First-principles data

When the (001) facet of tetragonal Pt4 Ru5 (I4/mmm) (t_film = 3.8 Å) is calculated with r2SCAN+SOC, the E_vac − EF is 5.41 eV.
We ran LDA on the (001) facet of monoclinic Bi1 O2 (C2/c) (t_film = 14.6 Å) (remark: doubtful: it includes the strain energy of another functional's geometry) and found that its surface energy per unit area is 1.35 J/m2.
When EuI2 (P21/c) is calculated with GGA-PBEsol, the closest atom–atom distance is 3.202 Å.
When the (110) facet of tetragonal Co5 Si1 (P4/mmm) (t_film = 3.6 Å) is calculated with HSE06 (remark: doubtful: it includes the strain energy of another functional's geometry), the surface energy per unit area is 1.68 J/m2.
When a neutral vacant C site (Va_C) in trigonal C1 N2 V1 W2 (P3m1) (24 atoms/cell) is calculated with rSCAN, the mean density of states in a window of roughly ±0.4 eV centred on EF is 0.376 states/eV per atom.
We ran r2SCAN+rVV10 on a 2D form of rhombohedral Bi1 Ge1 Sc1 Te4 (R3m) (1 layer thick) and found that its E_form is -0.54 eV/atom.
When a neutral Cu interstitial in GaAl6P7 (R3) (28-atom cell) is calculated with r²SCAN, the max. displacement of host atoms is 0.070 Å.
When cubic Co1 Ga2 Ru1 (Fm3̄m) is calculated with GGA-PBEsol, the volume per atom is 12.6 A^3/atom.